DFT results

| Formula | Case | Theory | Ionization potential (IP) [eV] | experimental value |
|---|---|---|---|---|
| rock-salt barium oxide(001) slab | 8.4 Å film | GGA-PBE | 3.08 | BaO (Fm-3m): ionisation energy = 5 eV (photoemission threshold) |